First-principles data

Within r2SCAN+rVV10, the Ruddlesden–Popper (RP) compound Ca3Ti2O7 ((001) film at 0% biaxial strain, space group Cmc21, the ideal Ruddlesden-Popper cell's axes a ≤ b) (remark: this method missed its lab check; the cell is polar, so this may be a frozen ferroelectric's response; r2SCAN+rVV10 missed a lab check of how strain shifts anatase's soft mode) is found to have a soft-mode frequency along the a axis of 124 cm^-1, a soft-mode frequency (E ∥ b) of 124 cm^-1, a soft-mode frequency ωs in the c direction of 217 cm^-1, a fractional soft-mode contribution to ε_ion along a of 0.29, a b-axis soft-mode contribution normalized to the b-axis ionic dielectric constant of 0.29 and a soft-mode fraction of the ionic dielectric constant along c of 0.24.

a (111) superlattice composed of the perovskites SrTiO3 and BaTiO3 (layers 1 and 3 cation planes thick, unstressed R3m cell, pseudo-cubic axes ordered a ≤ b ≤ c) was studied in DFT-PBEsol (remark: the same calculation in r2SCAN+rVV10 missed its lab check; the cell is polar, so this may be a frozen ferroelectric's response; omits the quantum motion that keeps real SrTiO3 non-polar), where its soft-mode frequency along the a axis equals 154 cm^-1, its soft-mode frequency (E ∥ b) equals 154 cm^-1, its soft-mode frequency ωs in the c direction equals 154 cm^-1, its fractional soft-mode contribution to ε_ion along a equals 0.22, its b-axis soft-mode contribution normalized to the b-axis ionic dielectric constant equals 0.22 and its soft-mode fraction of the ionic dielectric constant along c equals 0.29.